r²SCAN predicts that BAs (F-43m) with Mg on 3.12% of the B sites (1.1×10²¹ cm⁻³) (periodic array of neutral dopants, at the undoped r2SCAN lattice, site symmetry -43m) (remark: not checked against measurements) has a mean Mg nearest-neighbour bond length of 2.343 Å, a magnitude of the Mg off-centring from the lattice site of 0.00 Å and a ⟨d<sub>NN</sub>⟩ of the replaced atom in the pure host of 2.072 Å.